Calculated properties

Task: estimate the GFN1-xTB (tight binding) result for Ga3AlAs4 (Amm2).
Answer: ΔE relative to the Pmm2 configuration 0.295 meV per atom

Q: What does DFT-PBEsol give for ScInN2 (Pmmm)?
A: The ΔE relative to the Pmm2 configuration is -18.86 meV per atom.

Task: estimate the GFN1-xTB (tight binding) result for ordered MoS1.5Se0.5 (P21/m, No. 11) (remark: doubtful: it relaxed to a cell whose proportions differ from the given one's by over 8%).
Answer: ΔE relative to the Pmm2 configuration 6.097 meV per atom

Task: estimate the PET-OMAD-S (machine-learned potential) result for In2PSb (P-4m2) (P-4m2 order with 67% unlike pairs).
Answer: ΔE relative to the Pmm2 configuration 2.639 meV per atom